Computed values

crystal, symmetry, system, theory, result, observed
Tl₂CaPb₂Cu₂O₈, "I4/mmm, #139", -, DFT-r2SCAN, crystallographic density D_x 8.79 g/cm3; formation energy with respect to competing phases 69 meV atom⁻¹; cohesive energy of the solid 3.99 eV/atom, -
CaFeMo₂O₈, "I-4, #82", -, DFT-r2SCAN, crystallographic density D_x 4.84 g/cm3; formation energy with respect to competing phases 78 meV atom⁻¹; cohesive energy of the solid 5.66 eV/atom, -
CaTi2O4, Cmcm, -, DFT-r2SCAN, crystallographic density D_x 4.44 g/cm3; cohesive energy of the solid 6.49 eV/atom; total DOS at the Fermi energy 0.39 per eV per atom, -
MnF₄, "I4/mmm, #139", -, DFT-PBE, crystallographic density D_x 2.98 g/cm3; formation energy with respect to competing phases 97 meV atom⁻¹; cohesive energy of the solid 3.87 eV/atom; total DOS at the Fermi energy 0.73 per eV per atom, -
NaHg₃O₃I, "R-3, #148", -, r2SCAN+rVV10, crystallographic density D_x 7.56 g/cm3; formation energy with respect to competing phases 146 meV atom⁻¹; cohesive energy of the solid 2.27 eV/atom, -
SbBO₃, "P2₁, #4", -, r2SCAN+D4, crystallographic density D_x 4.31 g/cm3; formation energy with respect to competing phases 57 meV atom⁻¹, -
K₄PdSn₄, "F-43m, #216", -, DFT-r2SCAN, crystallographic density D_x 4.20 g/cm3; cohesive energy of the solid 2.48 eV/atom; total DOS at the Fermi energy 0.052 per eV per atom, -
LiNdS₂, "C2/m, #12", -, DFT-r2SCAN, crystallographic density D_x 3.97 g/cm3; formation energy with respect to competing phases 52 meV atom⁻¹, -
LiLa(CN₂)₂, "P2₁/m, #11", -, DFT-r2SCAN, crystallographic density D_x 3.75 g/cm3; formation energy with respect to competing phases 19 meV atom⁻¹; cohesive energy of the solid 5.84 eV/atom, -
ordered NaLaSn₀.₅Ge₀.₅, "Pmm2, #25", -, DFT-r2SCAN, crystallographic density D_x 4.97 g/cm3; cohesive energy of the solid 3.45 eV/atom; total DOS at the Fermi energy 0.063 per eV per atom, -
CaMg₂N₂, "P-3m1, #164", -, DFT-r2SCAN, crystallographic density D_x 2.97 g/cm3; formation energy with respect to competing phases -48 meV atom⁻¹; cohesive energy of the solid 4.00 eV/atom, -
LaPtAu, "C2/m, #12", -, r2SCAN+rVV10, crystallographic density D_x 13.07 g/cm3; formation energy with respect to competing phases 22 meV atom⁻¹; cohesive energy of the solid 5.71 eV/atom; total DOS at the Fermi energy 0.53 per eV per atom, -
Ba2ZnN2, I4/mmm, -, r2SCAN+rVV10, crystallographic density D_x 5.52 g/cm3; formation energy with respect to competing phases -68 meV atom⁻¹; cohesive energy of the solid 3.81 eV/atom, -
Cs₄InCrCl₈, "Cmmm, #65", -, r2SCAN+U, crystallographic density D_x 3.36 g/cm3, -
HoMg, "Pm-3m, #221", -, DFT-PBE, crystallographic density D_x 5.84 g/cm3; formation energy with respect to competing phases -10 meV atom⁻¹; total DOS at the Fermi energy 1.39 per eV per atom, -
NaLaGe, "Pnma, #62", -, DFT-HSE06, crystallographic density D_x 4.75 g/cm3; formation energy with respect to competing phases 97 meV atom⁻¹, -
Li₄SrP₂, "R-3m, #166", -, DFT-r2SCAN, crystallographic density D_x 2.36 g/cm3; formation energy with respect to competing phases -13 meV atom⁻¹; cohesive energy of the solid 3.09 eV/atom, -
NbMoH₂, "Pmna, #53", non-spin-polarized, DFT-r2SCAN, crystallographic density D_x 8.10 g/cm3; cohesive energy of the solid 4.23 eV/atom; total DOS at the Fermi energy 0.48 per eV per atom, -
CaZnFe2O6, R3, -, DFT-r2SCAN, crystallographic density D_x 5.13 g/cm3; cohesive energy of the solid 4.82 eV/atom, -
Rb₂PtAs₂, "Cmcm, #63", -, DFT-PBE, crystallographic density D_x 5.34 g/cm3; cohesive energy of the solid 3.10 eV/atom, -
Mg2ZrBr6, P-3m1, -, r2SCAN+rVV10, crystallographic density D_x 4.42 g/cm3; formation energy with respect to competing phases 79 meV atom⁻¹; cohesive energy of the solid 3.61 eV/atom; total DOS at the Fermi energy 0.14 per eV per atom, -
SmSbO₄, "P2/c, #13", -, DFT-r2SCAN, crystallographic density D_x 7.11 g/cm3, -
Rb₂CrCl₄, "Cmce, #64", -, r2SCAN+U+rVV10, crystallographic density D_x 3.02 g/cm3; formation energy with respect to competing phases -16 meV atom⁻¹, Rb2CrCl4 (phase not stated): density 2.91 g/cm³
alpha-MgSO₄, -, -, r2SCAN+rVV10, crystallographic density D_x 3.07 g/cm3; formation energy with respect to competing phases -92 meV atom⁻¹; cohesive energy of the solid 4.89 eV/atom, density 2.96 g/cm³ (orthorhombic); MgSO4 (phase not stated): cohesive energy 2708.1 kJ/mol (298 K)